First-principles data

According to r2SCAN meta-GGA, the 11 O atoms (those within 4 Å of the defect) at an O vacancy (charge +2; the missing O was bonded to 2 Ga and 1 Zn; nearest metals Zn at 1.6 Å, Ga at 2.3 Å, Ga at 2.3 Å, Ga at 2.6 Å and Ga at 3.2 Å) in amorphous InGaZnO4 (remark: not checked against measurements; a learned potential made the glass; without the cell's charged background, about 0.2 eV higher per unit of positive charge) has a mean initial-state ΔE_B(O 1s) relative to the same atoms with no defect of 0.19 eV.

At the r2SCAN meta-GGA level, the 11 O atoms (those within 4 Å of the defect) at an O vacancy holding one H (charge -1; as H on metal; the missing O was bonded to 4 In; nearest metals In at 1.9 Å, In at 2.4 Å, In at 2.7 Å, In at 2.9 Å and In at 3.5 Å) in amorphous multicomponent oxide with In, Ga and Zn cations in a mole ratio of 2:1:1 (remark: not checked against measurements; a learned potential made the glass; it may ionize in a larger cell; metals trap two of the electrons, and in HSE06 such forms are almost never as stable as charge +1; without the cell's charged background, about 0.2 eV higher per unit of positive charge) shows a mean initial-state ΔE_B(O 1s) relative to the same atoms with no defect of 0.05 eV.